NbW<sub>2</sub>C<sub>2</sub>N in P3m1, #156, neutral N self-interstitial (N<sub>i</sub>), 24 atoms per supercell by PBEsol => density of states within about 0.4 eV of the Fermi energy 0.160 states/eV per atom
TaMoSSe<sub>3</sub> in P3m1, #156, neutral H interstitial defect (H<sub>i</sub>), 24-atom host supercell, chemical potentials taken from the elemental phases by PBE (remark: doubtful: it includes the strain energy of another functional's geometry) => formation energy -0.63 eV
pyrite-type PdAs<sub>2</sub>, neutral O interstitial defect (O<sub>i</sub>), in the palladium-rich limit, using a cell of 24 atoms by MACE-MPA-0 (machine-learned potential) => formation energy -0.02 eV
SnPS<sub>3</sub> in Pc, #7, neutral missing Sn atom (V<sub>Sn</sub>) (9-fold site), 40-atom host supercell, chemical potentials taken from the elemental phases by r2SCAN => formation energy 2.40 eV
(010)-oriented InGaAlP<sub>3</sub> surface in Imm2, #44, 9.9-Å-thick slab by PET-OMat-S (machine-learned potential) => surface energy per unit area 0.73 J/m^2
Bi<sub>2</sub>InSbS<sub>6</sub> in Cm, #8, two-dimensional crystal, 2-layer slab by TPSS (remark: doubtful) => VBM depth below vacuum 6.26 eV
In<sub>2</sub>Ga<sub>3</sub>AlP<sub>6</sub> in C2, #5 by PET-MAD-S 1.6+D3(BJ) (machine-learned potential) => ΔH<sub>f</sub> -0.48 eV per atom
Ba<sub>3</sub>GaN<sub>3</sub>, (0001) thin film, with a thickness of about 8 Å, orientation given in the ordered crystal's own axes by PBE => VBM depth below vacuum 2.89 eV